{"compound": "Rb5GaCl6", "space_group": "C2/m, No. 12", "method": "r2SCAN+rVV10", "occupied Cl 3p band center relative to the valence band maximum [eV]": -1.54}
{"compound": "CuGa5Te8", "space_group": "C2, No. 5", "method": "r2SCAN+rVV10", "computed min. direct gap (incl. SOC) [eV]": 0.23}
{"compound": "Hf2GeAs", "space_group": "R-3m, No. 166", "method": "r²SCAN", "free-carrier plasma frequency [eV]": 5.32, "Fermi-surface rms average of vF [×10⁵ m/s]": 7.47, "product of electrical resistivity ρ and carrier mean free path λ [×10⁻¹⁶ Ω m²]": 13.6, "minimum unscreened plasma frequency [eV]": 5.25, "maximum Drude plasma frequency [eV]": 5.35, "product of bulk resistivity and mean free path (ρ0λ) along the optimal axis [×10⁻¹⁶ Ω m²]": 13.5}
{"compound": "La4FeSn8", "space_group": "Pmm2, No. 25", "method": "r²SCAN", "C44 [GPa]": 33.8, "C55 [GPa]": 38.4, "C66 [GPa]": 47.4}
{"compound": "CsRb2IrBr6", "space_group": "Pmmn", "method": "r2SCAN+rVV10", "formation enthalpy [eV atom⁻¹]": -1.31}
{"compound": "Cs2AgBr2F2", "space_group": "Cmce, No. 64", "method": "r2SCAN+rVV10 shifted to the HSE06 gap", "refractive index for 589 nm light polarised parallel to the a-axis": 1.91, "refractive index at 589 nm for light polarized along b": 1.80, "refractive index n in the crystallographic c direction at λ = 589 nm": 1.79}
{"compound": "Ti4NiZn3", "space_group": "P4/mmm", "method": "r²SCAN", "largest on-site spin moment (sphere-integrated) [μB]": 0.71}
{"compound": "ScPd2InGa2", "space_group": "P-3m1", "method": "r²SCAN", "NN Pd–Ga separation [Å]": 2.56, "NN Sc–Ga separation [Å]": 2.88, "NN Pd–In separation [Å]": 2.96}
{"compound": "MgZr3Co8", "space_group": "R3m, No. 160", "method": "r²SCAN", "electric field gradient Vzz at Mg [×10²¹ V/m²]": 0.03}
{"compound": "BaMgSn", "space_group": "P6_3/mmc, No. 194", "method": "r²SCAN", "computed direct gap Eg^dir [eV]": 0.33, "computed Eg^SOC [eV]": 0.00}
{"compound": "β-titanium hydrogen phosphate", "method": "r2SCAN+rVV10", "electric field gradient Vzz at Ti [×10²¹ V/m²]": 1.53, "η of the EFG at Ti": 0.81, "Ti quadrupolar coupling constant CQ (absolute value) [MHz]": 9.16, "maximum titanium nuclear quadrupole resonance (NQR) frequency [MHz]": 1.83}
{"compound": "SrCaPdGa", "space_group": "Amm2, No. 38", "method": "r²SCAN", "electric field gradient Vzz at Sr [×10²¹ V/m²]": 3.10, "η of the EFG at Sr": 0.91, "Sr quadrupolar coupling constant CQ (absolute value) [MHz]": 22.8, "maximum strontium nuclear quadrupole resonance (NQR) frequency [MHz]": 3.54, "electric field gradient Vzz at Ca [×10²¹ V/m²]": 1.50, "η of the EFG at Ca": 0.83}
{"compound": "KLi2CuF8", "space_group": "P-1, No. 2", "method": "r²SCAN", "NN Cu–F separation [Å]": 1.77, "NN Li–F separation [Å]": 1.89, "NN K–F separation [Å]": 2.74}
{"compound": "Ni2AuSn2Sb2", "space_group": "R-3m, No. 166", "method": "r²SCAN", "density of electronic states at εF [per eV per atom]": 0.44}
{"compound": "Y2IrSi3", "space_group": "Fmmm", "method": "r²SCAN", "N_4d(EF) of Y in states/(eV·Y atom)": 0.37, "N_5d(EF) of Ir in states/(eV·Ir atom)": 0.24, "N_3p(EF) of Si in states/(eV·Si atom)": 0.14}
{"compound": "C12H17N3O2S", "space_group": "P-1", "method": "r2SCAN+rVV10", "2p-projected electron count per C site in the occupied bands": 2.7, "occupied C 2p band center relative to the valence band maximum [eV]": -4.76, "1s-projected electron count per H site in the occupied bands": 0.7, "occupied H 1s band center relative to the valence band maximum [eV]": -5.10, "2p-projected electron count per O site in the occupied bands": 4.6, "occupied O 2p band center relative to the valence band maximum [eV]": -3.37}
{"compound": "YPdCuGe2", "space_group": "I-4m2, No. 119", "method": "r²SCAN", "formation enthalpy [eV atom⁻¹]": -0.69}
{"compound": "IrVO5", "space_group": "C2/c, No. 15", "method": "r²SCAN", "free-carrier plasma frequency [eV]": 0.61, "Fermi-surface rms average of vF [×10⁵ m/s]": 1.69, "product of electrical resistivity ρ and carrier mean free path λ [×10⁻¹⁶ Ω m²]": 272, "minimum unscreened plasma frequency [eV]": 0.26, "maximum Drude plasma frequency [eV]": 1.00, "product of bulk resistivity and mean free path (ρ0λ) along the optimal axis [×10⁻¹⁶ Ω m²]": 117}
{"compound": "tetragonal platinum(II) sulfide", "method": "r²SCAN", "C11 [GPa]": 215, "C12 [GPa]": 57.8, "C13 [GPa]": 127, "C33 [GPa]": 323, "C44 [GPa]": 29.2, "C66 [GPa]": 12.4}
{"compound": "Sb16Se21S3", "space_group": "P-1, No. 2", "method": "r2SCAN+rVV10", "C44 [GPa]": 9.0, "C55 [GPa]": 12.2, "C66 [GPa]": 20.4, "C14 [GPa]": -0.2, "C15 [GPa]": 0.0, "C16 [GPa]": 11.6}
{"compound": "SrAu2Zn9", "space_group": "I41/amd", "method": "r²SCAN", "closest Zn–Zn contact distance [Å]": 2.62, "NN Au–Zn separation [Å]": 2.63, "NN Sr–Zn separation [Å]": 3.35}
{"compound": "ScTaB4", "space_group": "P6/mmm, No. 191", "method": "r²SCAN", "G-modulus [GPa]": 250, "Young's modulus [GPa]": 564, "Poisson's ratio ν": 0.13, "ρ_calc [g/cm3]": 7.89, "bulk modulus (K) [GPa]": 250, "universal elastic anisotropy index": 0.17}
{"compound": "Y2RhAl4Ge2", "space_group": "I4/mmm", "method": "r²SCAN", "ε2^inter(0.5 eV)": 23, "ε2^inter(0.75 eV)": 24, "ε2^inter(1 eV)": 21, "ε2^inter(1.25 eV)": 21, "ε2^inter(1.5 eV)": 18, "ε2^inter(2 eV)": 14}
{"compound": "W2SeS3", "space_group": "Pm, No. 6", "method": "r2SCAN shifted to the HSE06 gap + spin-orbit coupling", "computed optical absorption onset relative to Eg [eV]": 0.54, "direct absorption edge (α = 10 μm⁻¹) [eV]": 2.42, "α_dir(589 nm) [per μm]": 6.3, "ideal PCE at 0.5 μm absorber thickness (direct transitions only) [%]": 16.5}